We ran v2-sregTM on Cr2InB2 (Cmmm) (+3% uniaxial strain along [010]) and found that its theoretical bandgap energy is 0.00 eV.
When BeZnSi2SbP3 (P1) is calculated with HSE, the theoretical bandgap energy is 1.47 eV.
We ran HSE on BeMgCd2Te4 (P-42m) (-0.8% biaxial strain in the (001) plane) and found that its theoretical bandgap energy is 2.34 eV.
When SrSiO3 (Pm-3m) (-0.8% uniaxial strain along [110]) is calculated with GLLB-SC, the theoretical bandgap energy is 6.04 eV.
When InSbSe3 (Cmc21) (+3% uniaxial strain along [100], other dimensions held) is calculated with mTASK, the theoretical bandgap energy is 0.69 eV. When unstrained InSbSe3 (α, orthorhombic) is measured, the band gap is 1.1 eV.
We ran HISS on Ta2MoVS8 (Pmm2) and found that its theoretical bandgap energy is 0.00 eV.
When In2AlP2Sb (P3m1) (on the lattice of In2AlP2As) is calculated with B1WC, the theoretical bandgap energy is 1.38 eV.
We ran rVV10 on CdSn2As2 (R-3m) and found that its theoretical bandgap energy is 0.00 eV.
When ordered GaP0.75Sb0.25 (I-42m) is calculated with HSE, the theoretical bandgap energy is 1.62 eV.
When ScPtNi2 (P4/mmm) (at 10 GPa) is calculated with GGA-PBEsol, the theoretical bandgap energy is 0.00 eV.
We ran HSE on SnGeAs2 (I-42d) and found that its theoretical bandgap energy is 0.00 eV.
When Cs2SrMg2S4 (C2/m) (-1.6% biaxial strain in the (001) plane) is calculated with DD-PBE0, the theoretical bandgap energy is 4.65 eV.